DFT results

According to rev-vdW-DF2, Sc4TeSe3Cl4 (space group Fmm2) has an energy of mixing from ScSeCl and ScTeCl in the Pmmn structure of 10.57 meV/atom.